First-principles data

monoclinic Mg2SnTa2O8 (space group C2/c) was studied in r²SCAN shifted to the HSE06 gap, where its refractive index along the b axis at 589 nm equals 2.13, its refractive index at 589 nm at 17° to the c axis equals 2.15 and its principal refractive index at 589 nm (19° from a) equals 2.23.